formula; space group; theory; volume [Å3/atom]
intermetallic WAu; #221; DFT-r2SCAN; 16.6
intermetallic NbMo3; #225; SevenNet-0 (machine-learned potential); 16.4
intermetallic Fe2Co; #164; MEAM (force field); 11.6
titanium zirconium oxide Ti3ZrO; #221; MACE-MPA-0 (machine-learned potential); 15.3
intermetallic In6Sn; #148; DFT-PBEsol; 25.9
chalcopyrite ZnGeSb2; I-42d; vdW-DF3-opt2; 28.6
CaCoMoO6Sr; #82; SevenNet-0 (machine-learned potential); 12.4
Ga2In2SSe3; #6; r2SCAN+D3(BJ); 26.2